We ran EAM (force field) on Mo₃Au [Fm3̄m, cubic] (remark: doubtful: the cell and its end members may not have kept one structure) and found that its ΔE_mix vs. Im3̄m Mo and Im3̄m Au is 215.0 meV atom⁻¹.